First-principles data

compound; space group; functional; RPBE-calculated hydrogen adsorption energy ΔE_H* [eV]
γ-MoC (10-10); No. 187; RPBE; -1.27